First-principles data

amorphous oxide with a metal composition of In:Ga:Zn = 1:1:4, O atom (bonded to 1 In, 1 Ga and 1 Zn; 2.99 Å from the defect) at an O vacancy holding one H (charge +1; as H on metal; the missing O was bonded to 1 In and 2 Zn; nearest metals Zn at 1.7 Å, Zn at 1.7 Å, Zn at 2.8 Å, In at 3.0 Å and In at 3.3 Å) | r²SCAN (remark: not checked against measurements; a learned potential made the glass; includes a lasting rearrangement of the glass; without the cell's charged background, about 0.2 eV higher per unit of positive charge; with the core hole its sign may differ) | initial-state ΔBE(O 1s) vs. the O mean in the defect-free film: -0.63 eV | initial-state oxygen 1s core-electron binding energy minus that of the same atom without the defect: -0.41 eV
MgZn7Se8 [F-43m], point defect Ge_Zn, alloy with ordered site occupancy, 4b crystallographic site with 4 adjacent selenium atoms, 2.47 Å away on average | HSE | 300 K emission peak width (FWHM) for capture of a VBM hole by the 0 charge state: 0.36 eV
additional He atom in a-Ta2N, ensemble average over cells, no zero-point contribution | RPBE on rescaled r2SCAN geometries (remark: not checked against measurements; a cell of the glass isn't fully settled; the settled glass's own saddles weren't calculated, which makes the barrier unsure; a most stable site has a host atom moved to another place, and a lower one may have been missed; one hop may have a higher saddle; for H in metallic glasses such barriers are mostly above the measured ones; a learned potential made the glass) | diffusion activation energy: 2.78 eV
amorphous oxide with a metal composition of In:Ga:Zn = 2:1:3, O atom (bonded to 1 In, 1 Ga and 1 Zn; 3.01 Å from the defect) at an O vacancy holding one H (charge +1; as H on metal; the missing O was bonded to 1 Ga and 2 Zn; nearest metals Ga at 1.8 Å, Zn at 1.9 Å, Zn at 2.1 Å, Zn at 2.9 Å and Ga at 3.3 Å) | r²SCAN (remark: not checked against measurements; a learned potential made the glass; without the cell's charged background, about 0.2 eV higher per unit of positive charge; with the core hole its sign may differ) | initial-state ΔBE(O 1s) vs. the O mean in the defect-free film: -0.24 eV | initial-state oxygen 1s core-electron binding energy minus that of the same atom without the defect: -0.02 eV
the reaction Ru(CH2CHCHCH2)(PhEt)* → Ru(cyclo[C(CHCH3)CHCHCHCHCH])(CH2CHCHCH2)* + H* on Ru(0001) precovered with 1.3 PhEt per nm², 1.59 nm² cell, PhEt: ethylbenzene | r2SCAN+rVV10//rev-vdW-DF2 (remark: the same calculation in rev-vdW-DF2 missed its lab check on clean surfaces' barriers; an adsorbate's ring lies on the surface, and has nearly left its metal) | transition-state energy relative to the adsorbed reactant: 0.44 eV
HCOOH(ads) → HCO(ads) + OH(ads) on Cp-precovered Rh(111) (1.3 (Cp) per nm²), surface cell area 1.57 nm² | rev-vdW-DF2 (remark: this method missed its lab check on clean surfaces' barriers; the clean surface's cell may differ in width) | ΔE_TS relative to the clean surface (gas-phase reference for both): -0.18 eV
the reaction Si2H6* → SiH3SiH2* + H* on Ru/Si-terminated CsCl-type RuSi(110) precovered with 7.2 Cl per nm², 0.97 nm² cell | harmonic transition-state theory on RPBE//rev-vdW-DF2 (remark: the surface itself rearranges; the layer rearranges into a higher form than its reference, and a lower one may exist) | log10 k_fwd (s⁻¹) at 200 °C: 1.3 | log10 k_fwd (s⁻¹) at 300 °C: 3.4 | log10 k_fwd (s⁻¹) at 400 °C: 4.8
zircon-type hafnium orthosilicate, point defect Ge_Hf, charge +1, spin 1/2, about C1 symmetry, nucleus: Ge with 6 O at 1.89 to 2.01 Å, part of the defect, 2.91 Å from the atom with the most spin | HSE (remark: the isotropic part lacks core polarization) | a_iso(⁷³Ge): -0.59 MHz | ⁷³Ge anisotropic hf coupling A_aniso (A∥ = A_iso + 2A_aniso): 0.04 MHz